Within HSE06, near-interfacial V_O defect with one N atom added, a-Al₂O₃ on a-InGaZnO₄ (d_int = 2.5 Å (in a-InGaZnO₄, from interface #2)) (remark: one site in one model; this method missed its lab check) is found to have an isotropic N-14 hyperfine coupling of the atom with the most spin (charge state 0) of 28.5 MHz.
Slip by 1/3[-12-10] on (10-10) in Hf (P63/mmc) (under 3% tensile strain along the plane's normal, counting the work against that constant stress) was studied in RPBE on r2SCAN geometries (remark: not checked against measurements), where its unstable stacking fault energy (relaxed only along the normal) equals 261 mJ/m².
the first transition state in the aqueous cleavage of the Si-O bond of Si(CH3)(OH)2-OSiH3 (a cluster model of a low-k organosilicate) by NH2O⁻ (3 further explicit waters, etchant at 1 mol/L, associative path; at this point: Si-O forms) was studied in B3LYP-D4/C-PCM, where its Si-O distance (bond to the leaving group) equals 1.710 Å, its magnitude of the imaginary frequency equals 112 cm-1, its Si-O distance (forming bond) equals 2.252 Å and its angle between the forming bond and the bond to the leaving group equals 176 degrees.
Within PBE0-D3(BJ)/SMD//B3LYP-D4 with 12 explicit outer waters, the aqueous half-reaction [RuF2(H2O)4]²⁺ + e⁻ ⇌ [RuF2(H2O)4]⁺ (remark: the method's mean absolute error on like measurements is 0.19 V; a structure keeps a stray imaginary mode) is found to have a standard reduction potential vs SHE of 1.20 V.
Ir(111) slab, initially bare, with F surface coverage of 1.3 atoms per square nanometre (in-plane supercell area: 0.76 nm2) was studied in r2SCAN+rVV10, where its number of broken back bonds in the cell equals 0.0.
As on N's site in free-standing monolayer h-BN was studied in r2SCAN+rVV10 (remark: depends on the cell's size; a lower bound, as the guest's own compounds aren't counted; not checked against measurements), where its formation energy when neutral (B-rich, with As from solid As) equals 2.26 eV and its formation energy when neutral (N-rich, with As from solid As) equals 4.95 eV.
Oxygen-site nitrogen in alpha-alumina (R3̄c) (charge -1, C2 symmetry, local vibrational mode: the only one) was studied in RPBE at r2SCAN's lattice (remark: its lab check passed, but had no case like this), where its harmonic wavenumber equals 946 cm-1.
A Ga atom (with a share of the trapped electrons; neighbours O at 1.93, 1.94, 2.07 and 2.31 Å; nearest metal Ga at 2.49 Å; 4.91 Å from the defect) at an O vacancy holding one H (charge -1; as H on metal; the missing O was bonded to 2 Ga and 1 Zn; nearest metals Ga at 1.9 Å, Zn at 2.1 Å, Ga at 2.7 Å, Ga at 3.1 Å and Zn at 3.4 Å) in amorphous InGaZnO₄ was studied in r2SCAN (remark: a learned potential made the glass; it may ionize in a larger cell; metals trap two of the electrons, and in HSE06 such forms are almost never as stable as charge +1), where its gain of s electrons in the atom's sphere (relative to the same atom without the defect) equals 0.17.